Computed values

Compound; Symmetry; Method; Remark; Orientationally averaged effective hole mass (harmonic average) [m_e]
Li₂ZnBrCl₃; Cm; SG4; doubtful; 2.002